DFT results

PBE0-D3(BJ) on r2SCAN+rVV10 geometries gives the reaction Se-Se + H2O → Se-OH + H-Se of one molecule with one Se-Se bond in amorphous As2Se3 (lowest found in a search over such bonds) (remark: the same calculation in r2SCAN+rVV10 missed its lab check on reaction energies; a learned potential made the glass) a product-state energy with the free molecule plus empty glass as the zero of energy (negative = more stable) of 0.94 eV.

RPBE//rev-vdW-DF2 predicts that the Si$_3$H$_8$* → SiH$_3$SiH$_2$SiH$_2$* + H* step on Ni/Si-terminated NiSi(111) carrying 0.6 preadsorbed 1,4-diisopropyl-1,4-diazabutadiene (iPr-dad) ligands per nm² (1.54 nm² cell, iPr-dad: 1,4-diisopropyl-1,4-diazabutadiene) (remark: not checked against measurements; an adsorbed state may be short-lived) has a reaction energy with each species adsorbed separately of -1.00 eV.